The reaction Si-O + HCl → Si-Cl + H-O of one molecule with one Si-O bond in amorphous La2Si2O7 (at one 1.69 Å bond picked as typical, with the attacked Si bonded to 4 O, and the leaving O to 2 Si and 1 La at angles of 90° and 135° to the bond) was studied in rev-vdW-DF2 on r2SCAN+rVV10 geometries (remark: barely checked against measurements; a learned potential made the glass; other bonds change too; probably about 0.2 eV too low, to judge by coupled cluster on molecules; the search is unsure in glasses with a metal; the highest of 3 saddles; leaves out any barrier to the bond's final parting; includes a lasting rearrangement of the glass), where its ΔE‡ (relative to the separated gas molecule and glass) equals 3.34 eV. The reaction Se-Se + H2 → Se-H + H-Se of one molecule with one Se-Se bond in a-GeSe2 (minimum from a search over such bonds) was studied in rev-vdW-DF2 on r2SCAN+rVV10 geometries (remark: barely checked against measurements; a learned potential made the glass; probably about 0.2 eV too low, to judge by coupled cluster on molecules; a higher saddle may lie on the way), where its ΔE‡ (relative to the separated gas molecule and glass) equals 0.85 eV. The reaction Si-H + HCl → Si-Cl + H2 of one molecule with one Si-H bond in a-Si:H (10% H, H12Si108 cell) (minimum from a search over such bonds) was studied in r2SCAN+rVV10 (remark: barely checked against measurements; a learned potential made the glass; some cells of the glass have a lower form; probably about 0.2 eV too low, to judge by coupled cluster on molecules; a higher saddle may lie on the way), where its ΔE‡ (relative to the separated gas molecule and glass) equals 0.59 eV.